Crystal; Space group; Case; Functional; Remark; Result; measured
beta-tin monosulfide; -; [010] axis strained uniaxially by +1.6%; HSE06 hybrid DFT; -; "strong-absorption onset (α = 10 μm⁻¹) 1.803 eV; reflectance R at λ = 589 nm 46.00 %; real part of the complex refractive index at 589 nm 4.955; k at 589 nm 1.115; real part of the complex refractive index at 193 nm 1.420; k at 193 nm 2.040"; unstrained SnS (orthorhombic): refractive index = 3.6 (single crystal, infrared, extrapolated to zero wavelength, excluding lattice and free-carrier parts, infrared reflection)
ordered Li₄Sn₀.₅Ge₀.₅O₄; #38; [010], [001] shear strain component = +4.5%; GW (G0W0@r2SCAN); -; "strong-absorption onset (α = 10 μm⁻¹) 6.361 eV; reflectance R at λ = 589 nm 5.955 %; real part of the complex refractive index at 589 nm 1.646; k at 589 nm 0.000; real part of the complex refractive index at 193 nm 1.994; k at 193 nm 0.171"; -
thallium rubidium tin oxide TlRbSn₂O₃; #166; -; HSE06 hybrid DFT; -; "strong-absorption onset (α = 10 μm⁻¹) 2.253 eV; reflectance R at λ = 589 nm 24.03 %; real part of the complex refractive index at 589 nm 2.921; k at 589 nm 0.082; real part of the complex refractive index at 193 nm 1.678; k at 193 nm 0.853"; -
Ga4Al4P5As3; Pmm2; -; r2SCAN meta-GGA; -; "strong-absorption onset (α = 10 μm⁻¹) 2.969 eV; reflectance R at λ = 589 nm 29.53 %; real part of the complex refractive index at 589 nm 3.379; k at 589 nm 0.063; k at 193 nm 2.902"; -
Ba3ZnO4; Amm2; -; r2SCAN meta-GGA; -; "strong-absorption onset (α = 10 μm⁻¹) 3.985 eV; reflectance R at λ = 589 nm 12.71 %; real part of the complex refractive index at 589 nm 2.108; k at 589 nm 0.009; real part of the complex refractive index at 193 nm 1.743; k at 193 nm 0.950"; -
Mg2ZrTiO6; R3; +3% biaxial strain in the (11-20) plane; HSE06 hybrid DFT; -; "strong-absorption onset (α = 10 μm⁻¹) 5.364 eV; reflectance R at λ = 589 nm 11.67 %; real part of the complex refractive index at 589 nm 2.038; k at 589 nm 0.000; real part of the complex refractive index at 193 nm 2.181; k at 193 nm 0.813"; -
ordered BeSiP₀.₅As₁.₅; #5; -; mTASK; -; "strong-absorption onset (α = 10 μm⁻¹) 3.881 eV; reflectance R at λ = 589 nm 24.34 %; real part of the complex refractive index at 589 nm 2.948; k at 589 nm 0.001; real part of the complex refractive index at 193 nm 2.536; k at 193 nm 3.004"; -
calcium nickel manganese oxide Ca₃NiMnO₆; #167; -3.6% (11-20) biaxial strain; HSE06 hybrid DFT; not the ground state; "strong-absorption onset (α = 10 μm⁻¹) 4.881 eV; reflectance R at λ = 589 nm 12.29 %; real part of the complex refractive index at 589 nm 2.080; k at 589 nm 0.000; real part of the complex refractive index at 193 nm 2.172; k at 193 nm 0.829"; -
lithium permanganate; #63; -; HSE06 hybrid DFT; -; "strong-absorption onset (α = 10 μm⁻¹) 3.168 eV; reflectance R at λ = 589 nm 15.72 %; real part of the complex refractive index at 589 nm 2.314; k at 589 nm 0.000; real part of the complex refractive index at 193 nm 1.467; k at 193 nm 1.235"; -
TeO₂H₂; #123; in the unit cell of TeO₂F₂; rev-vdW-DF2; -; "strong-absorption onset (α = 10 μm⁻¹) 4.693 eV; reflectance R at λ = 589 nm 7.416 %; real part of the complex refractive index at 589 nm 1.743; k at 589 nm 0.080; real part of the complex refractive index at 193 nm 1.743; k at 193 nm 0.651"; -
chalcopyrite magnesium silicon phosphide; #122; -; r2SCAN meta-GGA; -; "strong-absorption onset (α = 10 μm⁻¹) 3.098 eV; reflectance R at λ = 589 nm 27.20 %; real part of the complex refractive index at 589 nm 3.180; k at 589 nm 0.002; real part of the complex refractive index at 193 nm 1.830; k at 193 nm 2.481"; -
InGa3AsSb3; Amm2; -; HSE06 hybrid DFT; -; "strong-absorption onset (α = 10 μm⁻¹) 1.826 eV; reflectance R at λ = 589 nm 41.18 %; real part of the complex refractive index at 589 nm 4.326; real part of the complex refractive index at 193 nm 1.085; k at 193 nm 2.617"; -
Y₂ScBN₄; #119; -; r2SCAN meta-GGA; -; "strong-absorption onset (α = 10 μm⁻¹) 1.211 eV; reflectance R at λ = 589 nm 30.60 %; real part of the complex refractive index at 589 nm 3.090; k at 589 nm 1.040; real part of the complex refractive index at 193 nm 2.251; k at 193 nm 1.474"; -
Ge₂Bi₂S₅; #164; +2.4% (0001) biaxial strain; DFT-LDA; -; "strong-absorption onset (α = 10 μm⁻¹) 1.344 eV; reflectance R at λ = 589 nm 54.93 %; real part of the complex refractive index at 589 nm 5.896; k at 589 nm 2.186; real part of the complex refractive index at 193 nm 0.935; k at 193 nm 1.466"; -
gallium dibromide; #12; external pressure of 1.5 GPa; LAK; -; "strong-absorption onset (α = 10 μm⁻¹) 3.626 eV; reflectance R at λ = 589 nm 13.67 %; real part of the complex refractive index at 589 nm 2.173; k at 589 nm 0.000; real part of the complex refractive index at 193 nm 2.132; k at 193 nm 0.965"; -
PbBeZn2Te4; P3m1; -; r2SCAN meta-GGA; -; "strong-absorption onset (α = 10 μm⁻¹) 2.434 eV; reflectance R at λ = 589 nm 28.39 %; real part of the complex refractive index at 589 nm 3.246; k at 589 nm 0.320; real part of the complex refractive index at 193 nm 1.355; k at 193 nm 2.219"; -